Simulation summary

Compound, Case, Method, Remark, "Initial-state Hf 4f binding energy shift due to the defect, for a single atom 2.7 Å from the defect centre [eV]", "Initial-state Hf 4f binding energy shift due to the defect, for a single atom 2.8 Å from the defect centre [eV]", "Initial-state O 1s binding energy shift due to the defect, for a single atom 2.9 Å from the defect centre [eV]", Defect-induced initial-state O 1s binding-energy shift averaged over 2 atoms 3.1 Å from the defect center [eV], "Initial-state O 1s binding energy shift due to the defect, for a single atom 3.2 Å from the defect centre [eV]", "Initial-state O 1s binding energy shift due to the defect, for a single atom 3.3 Å from the defect centre [eV]"
amorphous HfO2 on amorphous SiO2, "interstitial H (charge +1; 0.1 Å into the amorphous SiO2 from the interface; nearest its centre are H at 0.0 Å, O at 1.0 Å and O at 1.6 Å) in a stack", PBEsol on HSE06 geometries, atoms' shifts narrowly missed their lab check; one small model of the interface, 0.29, 0.40, 0.29, 0.32, 0.43, 0.29